Calculated properties

A self-trapped hole in HgCd3Te4 in P-43m was studied in r²SCAN+rVV10 (remark: no self-trapped carrier was found), where its trapping energy equals 0.00 eV.
Within r2SCAN meta-GGA, a self-trapped electron in Bi2CuSbO6 in P21/c is found to have a trapping energy of 0.39 eV, a level below conduction band of 1.59 eV and a distortion energy of 1.20 eV.
Within r²SCAN+rVV10, a self-trapped electron in C10H8N6Se2Zn in Cmce is found to have a trapping energy of 0.31 eV, a level below conduction band of 0.83 eV and a distortion energy of 0.52 eV.
Within r²SCAN+rVV10, a self-trapped electron in I-Cu2WS4 (remark: no self-trapped carrier was found) is found to have a trapping energy of 0.00 eV.
Within r²SCAN+rVV10, a self-trapped electron in ZnIn2TeSe3 in P1 (remark: no self-trapped carrier was found) is found to have a trapping energy of 0.00 eV.
Within r2SCAN meta-GGA, a self-trapped electron in Ba2InGaO5 in Imma (remark: no self-trapped carrier was found) is found to have a trapping energy of 0.00 eV.
Within r²SCAN+rVV10, a self-trapped hole in GaAlSb2 in R3m (remark: no self-trapped carrier was found) is found to have a trapping energy of 0.00 eV.
Within r2SCAN meta-GGA, a self-trapped hole in Mg2AsN3 in Cmc21 is found to have a trapping energy of 0.11 eV, a level above valence band of 0.90 eV, a distortion energy of 0.79 eV and a hopping barrier of 0.05 eV.
A self-trapped electron in zinc-blende BeSe in F-43m was studied in r2SCAN meta-GGA (remark: no self-trapped carrier was found), where its trapping energy equals 0.00 eV.
Within r2SCAN meta-GGA, a self-trapped hole in SrAg2SiS4 in I222 (remark: no self-trapped carrier was found) is found to have a trapping energy of 0.00 eV.
Within r2SCAN meta-GGA, a self-trapped electron in Cu2HfTe2S in C2/m (remark: no self-trapped carrier was found) is found to have a trapping energy of 0.00 eV.
A self-trapped electron in wolframite-type MgMoO4 in P2/c was studied in r2SCAN meta-GGA, where its trapping energy equals 0.29 eV, its level below conduction band equals 0.96 eV, its distortion energy equals 0.67 eV and its hopping barrier equals 0.05 eV.
A self-trapped electron in Sr6CaHf(BO3)6 in R-3 was studied in r2SCAN meta-GGA, where its trapping energy equals 1.00 eV, its level below conduction band equals 2.38 eV and its distortion energy equals 1.38 eV.
Within r2SCAN meta-GGA, a self-trapped electron in Cu2Al2SeS3 in C2 (remark: no self-trapped carrier was found) is found to have a trapping energy of 0.00 eV.
Within r2SCAN meta-GGA, a self-trapped electron in Ca3VN3 in Cmcm (remark: no self-trapped carrier was found) is found to have a trapping energy of 0.00 eV.
A self-trapped hole in Mg2NbN3 in C2/c was studied in r2SCAN meta-GGA (remark: no self-trapped carrier was found), where its trapping energy equals 0.00 eV.
Within r2SCAN meta-GGA, a self-trapped electron in Zn5TeSe4 in I-4m2 (remark: no self-trapped carrier was found) is found to have a trapping energy of 0.00 eV.
Within r²SCAN+rVV10, a self-trapped electron in orthorhombic inverse perovskite Sr3SiO (remark: no self-trapped carrier was found) is found to have a trapping energy of 0.00 eV.
A self-trapped hole in ErMoO4Cl in C2/m was studied in r2SCAN meta-GGA, where its trapping energy equals 0.87 eV, its level above valence band equals 2.20 eV and its distortion energy equals 1.33 eV.
Within r2SCAN meta-GGA, a self-trapped electron in 2-MnP4 in P-1 (remark: no self-trapped carrier was found) is found to have a trapping energy of 0.00 eV.
Within r2SCAN meta-GGA, a self-trapped electron in γ-Ge3N4 (remark: no self-trapped carrier was found) is found to have a trapping energy of 0.00 eV.
Within r2SCAN meta-GGA, a self-trapped hole in Ca3TeO6 in P21/c is found to have a trapping energy of 0.73 eV, a level above valence band of 1.93 eV, a distortion energy of 1.20 eV and a hopping barrier of 0.34 eV.
Within r2SCAN meta-GGA, a self-trapped electron in Sc2WO6 in P42/mnm is found to have a trapping energy of 0.53 eV, a level below conduction band of 1.42 eV, a distortion energy of 0.89 eV and a hopping barrier of 0.27 eV.
A self-trapped electron in AgCd2InSe4 in I-42m was studied in r²SCAN+rVV10 (remark: no self-trapped carrier was found), where its trapping energy equals 0.00 eV.
Within r2SCAN meta-GGA, a self-trapped hole in RuAl2 in Fddd (remark: no self-trapped carrier was found) is found to have a trapping energy of 0.00 eV.
Within r2SCAN meta-GGA, a self-trapped hole in Ba3(AsO4)2 in R-3m is found to have a trapping energy of 0.98 eV, a level above valence band of 2.82 eV, a distortion energy of 1.84 eV and a hopping barrier of 0.10 eV.
A self-trapped electron in Zn2AlO2N in Cmc21 was studied in r2SCAN meta-GGA (remark: no self-trapped carrier was found), where its trapping energy equals 0.00 eV.
Within r²SCAN+rVV10, a self-trapped hole in BaAgTeF in P4/nmm (remark: no self-trapped carrier was found) is found to have a trapping energy of 0.00 eV.
A self-trapped hole in klebelsbergite (Sb4O4(SO4)(OH)2) was studied in r2SCAN meta-GGA, where its trapping energy equals 0.54 eV, its level above valence band equals 1.66 eV, its distortion energy equals 1.12 eV and its hopping barrier equals 0.17 eV.
A self-trapped hole in MgHgTe2 in I-42d was studied in r²SCAN+rVV10 (remark: no self-trapped carrier was found), where its trapping energy equals 0.00 eV.
Within r2SCAN meta-GGA, a self-trapped hole in AgHg2BS4 in Pmn21 (remark: no self-trapped carrier was found) is found to have a trapping energy of 0.00 eV.
Within r2SCAN meta-GGA, a self-trapped hole in Sr6YRh(BO3)6 in R-3 is found to have a trapping energy of 0.83 eV, a level above valence band of 1.74 eV and a distortion energy of 0.91 eV.